DFT results

* aminated m-HfO2(001) (3.8 μ-NH2 and 3.8 μ-OH per nm²), MoF6 adsorbed, 1.06 nm² of surface per supercell: HSE06-D3(BJ)//r²SCAN+rVV10 (remark: not checked against measurements; includes a surface proton's move; the slab has a lower form) molecular adsorption energy (negative if bound) -1.35 eV
* bare TiN(100), MoCl5 adsorbed on a full inhibitor layer of CF3C2H4SH (bound by CF3C2H4SH → C3H4SF3* + ½ H2; 5.6 per nm²), less one molecule per cell,, 1.78 nm² cell: transition-state theory on optB88-vdW//r²SCAN+rVV10 (remark: not checked against measurements; its electronic state is in doubt; with estimated vibrations) log10 of the rate constant of molecular desorption in s⁻¹ (250 °C) 12.2